First-principles data

* B25C6N25 (Pm): HSE06 hybrid DFT computed E_gap 0.55 eV
* Ni6IrSb(111) (Fm-3m): r2SCAN meta-GGA (remark: on the Ni3Ir side of (111), C next to Ir, H to Ir and Ni) CH4 dissociated-state energy with the fragments next to each other (r2SCAN meta-GGA) -0.13 eV
* Cs16Ag7Bi8GaBr48 (R-3): HSEsol mass per unit volume 4.96 g/cc
* RbK3Lu3HfO7N (Pmn21): r²SCAN+rVV10 mass per unit volume 7.08 g/cc, formation energy with respect to competing phases 26 meV atom⁻¹, atomization energy per atom 5.86 eV atom⁻¹
* rock-salt CaSe (Fm-3m), (100) surface: r²SCAN+rVV10 E_vac − E_VBM 5.01 eV
* TiCo6Ge6(11-20) (P6/mmm): r2SCAN meta-GGA (remark: perhaps lowered by a distortion) surface energy 1.60 J/m^2
* Ba2Sr2O(O2)3 (P4/mmm): r²SCAN+rVV10 E_form -2.27 eV atom⁻¹
* Ce2HfN3 (P-3m1), (10-12) surface: r2SCAN meta-GGA r2SCAN molecular adsorption energy of NH3 -0.68 eV
* Li16Zn8Al16Se39(11-1) (P1): r²SCAN+rVV10 (remark: perhaps lowered by a distortion) surface energy 0.67 J/m^2
* CoSiN2(100) (Pna21), slab: large: the study of adsorption in HSE06 (starting from r²SCAN+rVV10's structures) CO adsorption energy (HSE06) -0.80 eV
* La2Ta2C3 (C2/m): r2SCAN meta-GGA E_form -0.41 eV atom⁻¹
* Cu5Al5GeO12 (Pm): r²SCAN+U magnetic moment per atom 0.00 μB/atom
* Zr2Ga (P63/mmc): r2SCAN meta-GGA mass per unit volume 6.99 g/cc, formation energy with respect to competing phases 40 meV atom⁻¹, atomization energy per atom 5.23 eV atom⁻¹, electronic DOS g(E_F) 0.94 per eV per atom
* Fe5GeB2 (I4/mcm), double counting: fixed, kelvin: 600: PBEsol+DMFT at 600 K with a fixed double counting magnetic-ion PDOS normalized to the total DOS at the poorer DMFT gap edge (0 when the gap is absent or determined by a wide band) 0.00 %
* NiAs-type PtBi (P63/mmc), (11-20) surface: r2SCAN meta-GGA r2SCAN molecular adsorption energy of H2S -0.25 eV
* Na5Sr5Sm6SbS15 (I-4m2): r²SCAN+rVV10 (remark: 4f moments left out) magnetic moment per atom 0.00 μB/atom